First-principles data

Compound & Symmetry & Method & Reflectance at 450 nm [%] & Reflectance at 550 nm [%] & Reflectance at 633 nm [%] & Reflectance at 650 nm [%] \\
\hline
Sc₃NiRu₂In₃ & P6̄2m & r2SCAN meta-GGA & 51 & 50 & 51 & 51 \\